Computed values

crystal; symmetry; method; result
LaFeAs2; Pmma; r2SCAN meta-GGA; "V_zz at the Fe nucleus -2.35 ×10²¹ V/m²; η_Q(Fe) 0.50"
CaLa4Ag5; P4/mmm; r2SCAN meta-GGA; "V_zz at the Ca nucleus 0.19 ×10²¹ V/m²; η_Q(Ca) 0.00; magnitude of the Ca quadrupole coupling constant 0.191 MHz; highest Ca NQR frequency 0.041 MHz"
Sr2Mg4Ga3Al; P-4m2; r2SCAN meta-GGA; "V_zz at the Sr nucleus 2.17 ×10²¹ V/m²; η_Q(Sr) 0.22; magnitude of the Sr quadrupole coupling constant 16.0 MHz; highest Sr NQR frequency 2.66 MHz; V_zz at the Al nucleus -2.37 ×10²¹ V/m²; η_Q(Al) 0.00"
TiMoGaC; P6_3mc; r2SCAN meta-GGA; "V_zz at the C nucleus -0.16 ×10²¹ V/m²; η_Q(C) 0.00"
Ba2InGa4Sn3; P-4m2; r2SCAN meta-GGA; "V_zz at the Ba nucleus 0.66 ×10²¹ V/m²; η_Q(Ba) 0.05; magnitude of the Ba quadrupole coupling constant 3.75 MHz; highest Ba NQR frequency 1.87 MHz; V_zz at the In nucleus -8.65 ×10²¹ V/m²; η_Q(In) 0.00"
RbAgThSe3; Cmcm; r²SCAN+rVV10; "V_zz at the Rb nucleus 1.01 ×10²¹ V/m²; η_Q(Rb) 0.15; magnitude of the Rb quadrupole coupling constant 3.24 MHz; highest Rb NQR frequency 1.63 MHz; V_zz at the Ag nucleus -2.69 ×10²¹ V/m²; η_Q(Ag) 0.11"
LuAsP4; P2_1/m; r2SCAN meta-GGA; "V_zz at the Lu nucleus 12.7 ×10²¹ V/m²; η_Q(Lu) 0.06; magnitude of the Lu quadrupole coupling constant 1070 MHz; highest Lu NQR frequency 229 MHz; V_zz at the As nucleus -27.5 ×10²¹ V/m²; η_Q(As) 0.28"
Pd3CuAs; P2_1/m; r2SCAN meta-GGA; "V_zz at the Cu nucleus 3.09 ×10²¹ V/m²; η_Q(Cu) 0.26; magnitude of the Cu quadrupole coupling constant 16.4 MHz; highest Cu NQR frequency 8.30 MHz; V_zz at the As nucleus 7.58 ×10²¹ V/m²; η_Q(As) 0.54"